monoclinic SiH<sub>3</sub>F [P2<sub>1</sub>/c, No. 14], +2.25% [001]/[010] shear strain / HSE06+D3 (remark: doubtful) / directional harmonic mean hole mass ⟨1/m<sub>h</sub>*⟩⁻¹: 2.746 m0
tetragonal PbTaY [P4/nmm, No. 129] / r²SCAN / DOS within ~0.2 eV of E<sub>F</sub>: 0.856 states/eV per atom
tetragonal Bi<sub>2</sub>O<sub>3</sub> [P-42<sub>1</sub>c, No. 114], +1% (001) biaxial strain / r²SCAN / directional harmonic mean hole mass ⟨1/m<sub>h</sub>*⟩⁻¹: 2.165 m0 / strain energy: 0.555 meV per atom / average of the two in-plane principal stresses (tension taken as positive): 0.834 GPa
Nb2GaSn3 [Fdd2] / HSE / enthalpy of formation: -0.1 eV atom⁻¹
trigonal LaSnSbO₆ [P3̄1c, trigonal] / GGA-PBEsol / enthalpy of formation: -2.3 eV atom⁻¹
orthorhombic Cu<sub>3</sub>TeF<sub>8</sub> [C222, No. 21] / r²SCAN / enthalpy of formation: -1.6 eV atom⁻¹
monoclinic Ag<sub>2</sub>Au<sub>6</sub>Mn [C2/m, No. 12], -1.2% (100) biaxial strain / MGGAC / total magnetic moment per atom: 0.5 μB per atom
trigonal AlGa<sub>2</sub>As<sub>2</sub>Sb [P3m1, No. 156] / HSE / calculated E<sub>g</sub> (direct): 0.237 eV
In2AlN2Sb [P3m1] / GGA-PBEsol / enthalpy of formation: -0.1 eV atom⁻¹
trigonal GeSi<sub>5</sub> [P-3m1, No. 164], +2% uniaxial deformation along [0001] / HSE06@PBE / calculated band-gap energy: 0.8 eV
cubic MgNi<sub>7</sub> [Fm-3m, No. 225] / GGA-PBEsol / elastic tensor component C<sub>44</sub>: 130.6 GPa / maximum local spin moment: 0.440 μB / VRH Poisson's ratio: 0.301 / isotropic aggregate V<sub>P</sub>: 6.074 km s⁻¹ / polycrystalline transverse sound velocity: 3.243 km s⁻¹ / Debye temperature Θ<sub>D</sub> from the average sound velocity: 486.6 K
Zn8S5Se2Te [P3m1] / PET-OMAD-S (machine-learned potential) / enthalpy of formation: -0.7 eV atom⁻¹
monoclinic Pt<sub>2</sub>ZrSe<sub>6</sub> [C2/m, No. 12] / rev-vdW-DF2 (remark: doubtful: the gap is so narrow that the bands may be inverted) / directional harmonic mean hole mass ⟨1/m<sub>h</sub>*⟩⁻¹: 0.528 m0
Hf6SnBi2 [P-62m] / GGA-PBEsol / volume: 22 Å³/atom
RuO4 [C2/c], at 2 GPa / TASK (remark: doubtful) / directional harmonic mean hole mass ⟨1/m<sub>h</sub>*⟩⁻¹: 4.699 m0
cubic Pd<sub>2</sub>HfLi [Fm-3m, No. 225], fixed MgHfPd<sub>2</sub> cell / GGA-PBEsol / elastic tensor component C<sub>44</sub>: 31.02 GPa / VRH Poisson's ratio: 0.416 / isotropic aggregate V<sub>P</sub>: 3.470 km s⁻¹ / polycrystalline transverse sound velocity: 1.313 km s⁻¹ / Debye temperature Θ<sub>D</sub> from the average sound velocity: 173.7 K